Calculated properties

crystal  symmetry  functional  formation energy [eV atom⁻¹]
Sc2 Se3  P-3m1  PET-OMAD-S+D3(BJ) (machine-learned potential)  -1.67